Simulation summary

InAlPAs [P3m1], (11-20) surface, 10.3 Å film by RPBE → E$_{vac}$ − E$_{CBM}$ 3.83 eV
ordered Sn$_{0.375}$Si$_{0.625}$ [P3m1] by GGA-PBEsol → cell parameter a 4.076 Å, cell length c 13.78 Å
W$_4$GaS$_8$ [F-43m] by GGA-PBE → formation enthalpy -0.65 eV atom⁻¹
MoB4 [Immm], (110) surface, 12.6 Å film by GGA-PBE → DOS within ~0.2 eV of E$_F$ 0.207 states/eV per atom
ordered Cd$_{0.5}$Hg$_{0.5}$Te [P3m1] by PET-OMat-S (machine-learned potential) → cell volume per atom 36.7 Å³/atom
TiAl2 [I41/amd], Si substituting for Al (next to 6 Al and 6 Ti), 1 in 16 by GGA-PBEsol → DOS within ~0.4 eV of E$_F$ 0.451 states/eV per atom
arsenolamprite (arsenic), free-standing 2D crystal, 2 layers thick by PBE+D3(BJ) → cleavage energy 0.66 J m-2
ordered MgS$_{0.5}$Se$_{0.5}$ [I-4m2], neutral V$_\text{S}$ defect, 32-atom supercell by HSE06@PBE → theoretical largest gap near E$_F$ 1.988 eV, theoretical HOMO-LUMO gap 1.988 eV